{"formula": "Ag2HgGeSe3Te(010) surface", "sg": "Cm, monoclinic", "case": "12.6 Å thick", "xc": "r2SCAN", "mean distance to the nearest neighbour [Å]": 2.489, "distance between the film's outermost nuclei [Å]": 12.47, "shortest distance between two atoms [Å]": 2.296}
{"formula": "RuNi4Al5(100) surface", "sg": "C2/m, monoclinic", "case": "11.8 Å thick", "xc": "r2SCAN", "mean distance to the nearest neighbour [Å]": 2.426, "distance between the film's outermost nuclei [Å]": 10.55, "shortest distance between two atoms [Å]": 2.333}
{"formula": "CoIn(10-10) surface", "sg": "P6/mmm, hexagonal", "case": "10.4 Å thick", "xc": "r2SCAN", "mean distance to the nearest neighbour [Å]": 2.531, "distance between the film's outermost nuclei [Å]": 9.267, "shortest distance between two atoms [Å]": 2.421}
{"formula": "Cd2Zn3STe4", "sg": "R3m", "case": "(11-20) surface, 8.6 Å film", "xc": "HSE06", "mean distance to the nearest neighbour [Å]": 2.565, "distance between the film's outermost nuclei [Å]": 7.539, "shortest distance between two atoms [Å]": 2.278}
{"formula": "NbPtSi(010) surface", "sg": "Pnma, orthorhombic", "case": "9.5 Å thick", "xc": "r2SCAN", "mean distance to the nearest neighbour [Å]": 2.478, "distance between the film's outermost nuclei [Å]": 7.923, "shortest distance between two atoms [Å]": 2.361}
{"formula": "alpha-TiAu(100) surface", "case": "6.6 Å thick", "xc": "r2SCAN", "mean distance to the nearest neighbour [Å]": 2.646, "distance between the film's outermost nuclei [Å]": 5.013, "shortest distance between two atoms [Å]": 2.638}
{"formula": "Ir2CoZn", "sg": "P4mm", "case": "(110) surface, 7.6 Å film", "xc": "PBEsol", "mean distance to the nearest neighbour [Å]": 2.511, "distance between the film's outermost nuclei [Å]": 5.990, "shortest distance between two atoms [Å]": 2.461}
{"formula": "Sr2NbO4", "sg": "I4/mmm", "case": "(100) surface, 8.0 Å film", "xc": "r2SCAN", "mean distance to the nearest neighbour [Å]": 2.120, "distance between the film's outermost nuclei [Å]": 6.281, "shortest distance between two atoms [Å]": 1.938}
{"formula": "SrV2O6(010) surface", "sg": "C2/m, monoclinic", "case": "7.3 Å thick", "xc": "r2SCAN", "mean distance to the nearest neighbour [Å]": 1.773, "distance between the film's outermost nuclei [Å]": 5.853, "shortest distance between two atoms [Å]": 1.643}
{"formula": "IrPTe(010) surface", "sg": "Pmn2_1, orthorhombic", "case": "19.6 Å thick", "xc": "r2SCAN", "mean distance to the nearest neighbour [Å]": 2.429, "distance between the film's outermost nuclei [Å]": 19.36, "shortest distance between two atoms [Å]": 2.290}
{"formula": "ordered La2Br2.5Cl0.5(010) surface", "sg": "C2/m, monoclinic", "case": "6.0 Å thick", "xc": "r2SCAN", "mean distance to the nearest neighbour [Å]": 2.932, "distance between the film's outermost nuclei [Å]": 4.468, "shortest distance between two atoms [Å]": 2.726}
{"formula": "Sr2Pd2Ga(100) surface", "sg": "Fdd2, orthorhombic", "case": "5.1 Å thick", "xc": "PBEsol", "mean distance to the nearest neighbour [Å]": 2.687, "distance between the film's outermost nuclei [Å]": 4.400, "shortest distance between two atoms [Å]": 2.441}
{"formula": "Hf2ZrSiC4", "sg": "P3m1", "case": "(11-20) surface, 5.2 Å film", "xc": "HSE06", "mean distance to the nearest neighbour [Å]": 2.003, "distance between the film's outermost nuclei [Å]": 3.626, "shortest distance between two atoms [Å]": 1.787}
{"formula": "CmAs(001) surface", "sg": "Fm-3m, cubic", "case": "5.8 Å thick", "xc": "PBEsol", "mean distance to the nearest neighbour [Å]": 2.871, "distance between the film's outermost nuclei [Å]": 3.015, "shortest distance between two atoms [Å]": 2.871}
{"formula": "BaNiAuP", "sg": "P4/nmm", "case": "(101) surface, 11.0 Å film", "xc": "r2SCAN", "mean distance to the nearest neighbour [Å]": 2.569, "distance between the film's outermost nuclei [Å]": 9.955, "shortest distance between two atoms [Å]": 2.152}
{"formula": "Au3Ag7(110) surface", "sg": "C2/m, monoclinic", "case": "7.8 Å thick", "xc": "r2SCAN", "mean distance to the nearest neighbour [Å]": 2.818, "distance between the film's outermost nuclei [Å]": 6.834, "shortest distance between two atoms [Å]": 2.804}